Calculated properties

crystal; symmetry; system; functional; result
SrZr(PO4)2; P-1; -; HSE06; calculated bandgap 6.10 eV
Mn3Al; I4/mmm; (111) surface; r²SCAN; work function Φ 4.24 eV
BaSrF4; I41/amd; -; r²SCAN; "crystal density 4.64 g/cc; energy relative to the most stable decomposition products 14 meV/atom; cohesive energy Ec 5.42 eV per atom"
MnIr; P-6m2; -; r²SCAN; magnetization M 0.00 Bohr magnetons per atom